With r2SCAN, we obtain for Au2CuGe (P4/mmm) a lightness in the CIE L*a*b* color space of 84, an a* (CIELAB colour) of 0.00, a CIELAB b* of 4 and a C*_ab of 4. Calculations on AlAu2Nb2 (Cmmm, no. 65) with r2SCAN yield a lightness in the CIE L*a*b* color space of 79, an a* (CIELAB colour) of -3, a CIELAB b* of 3 and a C*_ab of 4. With r2SCAN, we obtain for ZnAgY (C2/m, no. 12) a lightness in the CIE L*a*b* color space of 80, an a* (CIELAB colour) of 4, a CIELAB b* of 9 and a C*_ab of 10. With r2SCAN, we obtain for TaTi2Sc (P4/mmm, no. 123) a lightness in the CIE L*a*b* color space of 76, an a* (CIELAB colour) of 0.00, a CIELAB b* of 2 and a C*_ab of 3. Calculations on Zn3Pd4Mg2 (C2/m, no. 12) with r2SCAN yield a lightness in the CIE L*a*b* color space of 86, an a* (CIELAB colour) of 0.00, a CIELAB b* of 15 and a C*_ab of 15. Calculations on SnZn2Ag2 (P4/mbm, no. 127) with r2SCAN yield a lightness in the CIE L*a*b* color space of 93, an a* (CIELAB colour) of 0.00, a CIELAB b* of 1 and a C*_ab of 1. Calculations on Pt2SbTe2 (P63/mmc) with r²SCAN+rVV10 yield a lightness in the CIE L*a*b* color space of 78, an a* (CIELAB colour) of -1, a CIELAB b* of -4 and a C*_ab of 5. With r2SCAN, we obtain for Rh5Mg2B2As (P4/mbm, no. 127) a lightness in the CIE L*a*b* color space of 76, an a* (CIELAB colour) of -1, a CIELAB b* of 2 and a C*_ab of 2. Calculations on CaYPd2In4 (Amm2) with r2SCAN yield a lightness in the CIE L*a*b* color space of 78, an a* (CIELAB colour) of 1, a CIELAB b* of 0.00 and a C*_ab of 1. Calculations on In6Ag4Sr (P-6m2, no. 187) with r2SCAN yield a lightness in the CIE L*a*b* color space of 89, an a* (CIELAB colour) of 0.00, a CIELAB b* of 1 and a C*_ab of 1. Calculations on GaPdLa (Pnma, no. 62) with r2SCAN yield a lightness in the CIE L*a*b* color space of 77, an a* (CIELAB colour) of 0.00, a CIELAB b* of 4 and a C*_ab of 4. With r2SCAN, we obtain for CuFeGe (P4/nmm, no. 129) a lightness in the CIE L*a*b* color space of 77, an a* (CIELAB colour) of 1, a CIELAB b* of -3 and a C*_ab of 3. With r2SCAN, we obtain for Mg2Yb (P6_3/mmc, no. 194) a lightness in the CIE L*a*b* color space of 89, an a* (CIELAB colour) of 5, a CIELAB b* of 7 and a C*_ab of 8. With r²SCAN+rVV10, we obtain for Au2AgGeTe4 (I-42m, no. 121) a lightness in the CIE L*a*b* color space of 60, an a* (CIELAB colour) of -3, a CIELAB b* of -8 and a C*_ab of 9. With r2SCAN, we obtain for SnRhTi (P-62m, no. 189) a lightness in the CIE L*a*b* color space of 79, an a* (CIELAB colour) of 0.00, a CIELAB b* of 3 and a C*_ab of 3. Calculations on BiP5 (P2_1/m, no. 11) with r2SCAN yield a lightness in the CIE L*a*b* color space of 76, an a* (CIELAB colour) of 1, a CIELAB b* of 2 and a C*_ab of 2. With r²SCAN+rVV10, we obtain for FeNbTe2 (P21/c) a lightness in the CIE L*a*b* color space of 70, an a* (CIELAB colour) of 0.00, a CIELAB b* of 0.00 and a C*_ab of 1. Calculations on CuRh2Sc (P4/mmm, no. 123) with r2SCAN yield a lightness in the CIE L*a*b* color space of 79, an a* (CIELAB colour) of -2, a CIELAB b* of -2 and a C*_ab of 3. With r2SCAN, we obtain for Ga4AgSr2Ge3 (P-4m2, no. 115) a lightness in the CIE L*a*b* color space of 81, an a* (CIELAB colour) of 3, a CIELAB b* of 3 and a C*_ab of 4. Calculations on BiSn4La3 (I4/mcm, no. 140) with r2SCAN yield a lightness in the CIE L*a*b* color space of 78, an a* (CIELAB colour) of 0.00, a CIELAB b* of -1 and a C*_ab of 1. Calculations on Zn7IrCa2 (P-4m2, no. 115) with r2SCAN yield a lightness in the CIE L*a*b* color space of 86, an a* (CIELAB colour) of -1, a CIELAB b* of 7 and a C*_ab of 7. Calculations on BiPt2Sc2 (P4/mbm, no. 127) with r2SCAN yield a lightness in the CIE L*a*b* color space of 82, an a* (CIELAB colour) of 1, a CIELAB b* of 7 and a C*_ab of 7. With r2SCAN, we obtain for iron trihydride (Pm-3m, no. 221) a lightness in the CIE L*a*b* color space of 71, an a* (CIELAB colour) of 7, a CIELAB b* of 5 and a C*_ab of 9. Calculations on AlSc2Si2 (C2/m, no. 12) with r2SCAN yield a lightness in the CIE L*a*b* color space of 77, an a* (CIELAB colour) of 0.00, a CIELAB b* of 1 and a C*_ab of 1. Calculations on YCu5In7 (Imm2) with r2SCAN yield a lightness in the CIE L*a*b* color space of 87, an a* (CIELAB colour) of 0.00, a CIELAB b* of 0.00 and a C*_ab of 1. Calculations on Al5Y (P6_322, no. 182) with r2SCAN yield a lightness in the CIE L*a*b* color space of 89, an a* (CIELAB colour) of 0.00, a CIELAB b* of 0.00 and a C*_ab of 1. Calculations on Ni2NbTi (P4/mmm, no. 123) with r2SCAN yield a lightness in the CIE L*a*b* color space of 74, an a* (CIELAB colour) of 5, a CIELAB b* of -2 and a C*_ab of 6. With r2SCAN, we obtain for CaPd4As2 (Cmmm) a lightness in the CIE L*a*b* color space of 76, an a* (CIELAB colour) of 3, a CIELAB b* of 5 and a C*_ab of 5. Calculations on CoNi2Ge (I4/mmm, no. 139) with r2SCAN yield a lightness in the CIE L*a*b* color space of 83, an a* (CIELAB colour) of 1, a CIELAB b* of 6 and a C*_ab of 6. With r2SCAN, we obtain for RhTa2Ti (P4mm, no. 99) a lightness in the CIE L*a*b* color space of 80, an a* (CIELAB colour) of 3, a CIELAB b* of 9 and a C*_ab of 10. With r2SCAN, we obtain for La5Ge3P (P6_3/mcm, no. 193) a lightness in the CIE L*a*b* color space of 73, an a* (CIELAB colour) of -2, a CIELAB b* of 2 and a C*_ab of 3. Calculations on AuGeS (Pca2_1, no. 29) with r2SCAN yield a lightness in the CIE L*a*b* color space of 77, an a* (CIELAB colour) of -2, a CIELAB b* of 8 and a C*_ab of 8.